Computed values

With HSE06 on r2SCAN geometries, we obtain for the threading edge (a-type) dislocation in hexagonal silicon carbide (P63mc) (4H, Burgers vector b = 1/3⟨11-20⟩, dislocation line ∥ [0001], (1-100) glide plane, most stable core found, periodic dipole array, core–core distance 11 Å) (remark: not checked against measurements) a line energy (core and elastic parts, mean of two unlike cores) of 2.641 eV/Å. With dielectric-dependent r2SCAN hybrid on r2SCAN geometries, we obtain for the 30° Shockley partial in GaSb (F-43m) (Burgers vector 1/6⟨112⟩, line along ⟨110⟩, glide plane (111), core structure: glide set, with its core atoms paired along the line, dipole array with cores 21 Å apart) (remark: not checked against measurements) a line energy (core, elastic and stacking fault parts, mean of the Ga and Sb cores) of 0.326 eV/Å. Calculations on the perfect 60° dislocation in cubic silicon (Fd-3m) (Burgers vector 1/2⟨110⟩, line along ⟨110⟩, glide plane (111), core structure: glide set, with a 5/7 ring and its core atoms paired along the line, dipole array with cores 18 Å apart) with r²SCAN (remark: not checked against measurements) yield a line energy (core and elastic parts) of 1.094 eV/Å, a prelogarithmic elastic factor of 0.602 eV/Å and an excess volume per unit length of 1.2 Å³/Å. Calculations on the 1/2⟨110⟩ 60° dislocation in Ag (Fm-3m) (Burgers vector 1/2⟨110⟩, line along ⟨110⟩, glide plane (111), dipole array with cores 25 Å apart) with RPBE on PBEsol geometries (remark: not checked against measurements) yield a line energy (core and elastic parts) of 0.309 eV/Å.